Calculated properties

stannite-type Cu2CdSnS4 / LDA / volume per atom 20 A^3/atom